When ordered NaSe0.5S0.5 [P63mc] is calculated with LAK, the hole conductivity effective mass (directional harmonic mean) is 0.907 m_0 and the energy relative to the composition-weighted average of NaSe and NaS in their P63/mmc forms is 13.29 meV/atom.

When rutile-type ruthenium oxide ((110) biaxial strain, ε = +3%) is calculated with WC, the density of electronic states g(E) within roughly 0.2 eV on either side of the Fermi level is 0.617 states/eV per atom.

When HfZr3Au2 [P4mm] is calculated with vdW-DF-cx, the enthalpy of formation is -0.45 eV per atom.

We ran r2SCAN on LaPb2 [I41/amd] and found that its volume is 33.8 Å³/atom.